According to r2SCAN+D3(BJ)-ATM, Y substituting for Hf in HfZr4 [P-6m2] (16.7% Y) has a DOS within ~0.4 eV of EF of 0.932 states/eV per atom.
According to DFT (PBE), a neutral vacant Zr site (VZr) in ZrTiSi2 [Pmc2_1] (simulation box of 32 atoms) has a DOS within ~0.4 eV of EF of 0.483 states/eV per atom.
At the DFT-LDA level, Zn3As2P4 [P-43m] shows a DOS within ~0.4 eV of EF of 0.238 states/eV per atom.
At the DFT (PBEsol) level, Zr4WC5 [R-3m] shows a DOS within ~0.4 eV of EF of 0.241 states/eV per atom.
According to DFT (PBE), substitutional Ag on the Cu site (AgCu) in Pt2CuAl [P4/mmm] (dopant: Ag, 12.5%) has a DOS within ~0.4 eV of EF of 0.224 states/eV per atom.
At the r2SCAN meta-GGA level, substitutional H on the N site (HN) (next to 2 Hf and 4 Zr) in HfZrN2 [P4/mmm] (1/16 substitution) shows a DOS within ~0.4 eV of EF of 0.290 states/eV per atom.
According to rev-vdW-DF2, neutral interstitial In (In_i) in InLiO [P4/mmm] (simulation box of 24 atoms) has a DOS within ~0.4 eV of EF of 0.147 states/eV per atom.
At the SCAN level, a neutral Ta vacancy (next to 4 As and 2 P) in Ta2AsP [Imm2] (36-atom cell) shows a DOS within ~0.4 eV of EF of 0.335 states/eV per atom.